Computed values

At the Stillinger-Weber (force field) level, ordered HgSe0.25Te0.75 (space group P3m1) shows a bulk modulus K of 44 GPa.
At the DFT-HSE06 level, SnSi4C (space group Imm2) shows a bulk modulus K of 106 GPa.
According to DFT-PBEsol, AuAsO4 (space group I-4) has a bulk modulus K of 51 GPa.
At the DFT-PBEsol level, Ga2Na6As3P (space group Cm) shows a bulk modulus K of 21 GPa.
At the PET-OMAD-S (machine-learned potential) level, ZrTi3Ge2 (space group I4mm) shows a bulk modulus K of 121 GPa.
At the PET-MAD-S 1.6 (machine-learned potential) level, AlIrMo6 (space group Pm-3) shows a bulk modulus K of 199 GPa.
At the B3LYP level, InSrO6I (space group P312) shows a bulk modulus K of 85 GPa.
At the DFT-HSE06 level, Al2Pt2LaCd (space group P-3m1) shows a bulk modulus K of 107 GPa.
At the MACE-MPA-0 (machine-learned potential) level, In3Ga2As4P (space group Cm) shows a bulk modulus K of 58 GPa.
At the DFT-PBEsol level, CsK2Nb3O9 (space group P3m1) shows a bulk modulus K of 105 GPa.
According to DFT-r2SCAN, Au3Sr2Ge (space group R-3m) has a bulk modulus K of 71 GPa.
At the optPBE-vdW level, GaBP2 (space group P-4m2) shows a bulk modulus K of 105 GPa.